Simulation summary

According to SCAN0, CdLiSeI [#160] has an average volume per atom of 30 Å³/atom.